Computed values

Ti3B2 (P4/mbm, No. 127), (001) surface plane by r2SCAN -> surface energy per unit area 2.68 J/m2
Al4Au4Sr3 (I-43m, No. 217) by PBEsol -> shear modulus 18 GPa, elastic modulus 49 GPa
Zr3ScN (Pm-3m, No. 221), isolated Ir solute atom by r2SCAN -> solution energy of Ir relative to its pure element -1.28 eV, heat of solution of iridium at its solubility limit 1.05 eV, Ir impurity relaxation volume Ω_rel -11.8 Å³
Sc5C2N2 (R-3m, No. 166), no spin by r2SCAN -> D_calc 3.70 g/cm^3, cohesive energy 6.17 eV/atom, electronic DOS g(EF) 0.445 per eV per atom